First-principles data

1. AlAsNiO5 in C2/c, start: r²SCAN: DFT (r²SCAN) energy gap Eg of the r²SCAN calculation used as input to G₀W₀ 2.68 eV